DFT results

At the DFT-r2SCAN level, an In atom (bonded to 5 O; 3.27 Å from the defect) at an O vacancy holding one H (charge -1; as H on metal; the missing O was bonded to 3 Ga; nearest metals Ga at 1.6 Å, Ga at 1.7 Å, Ga at 2.1 Å, Ga at 3.4 Å and Ga at 3.5 Å) in non-crystalline In–Ga–Zn oxide with [In]:[Ga]:[Zn] = 1:4:1 (remark: such values missed their lab check, which had only other elements; a learned potential made the glass; metals trap two of the electrons, and in HSE06 such forms are almost never as stable as charge +1) shows a ¹¹⁵In NQCC (C_Q) of -309 MHz and an asymmetry parameter of the nuclear quadrupole interaction of 0.59.